Computed values

Formula & Case & Method & Remark & Cl 2p3/2 binding energy minus that of Cl bonded to Ti in gaseous TiCl4 [eV] \\
\hline
amorphous HfO2 with 6.7 F per nm² & Cl atom (bonded to Ti; Cl-Ti 2.20 Å) of intact adsorbed TiCl4, coverage 0.84 per nm² & PBEsol ΔSCF on r²SCAN+rVV10 geometries & not checked against measurements; one small patch, and a learned potential made the glass; the surface is metastable, as it has a lower form; a bond of the surface opens & -2.28 \\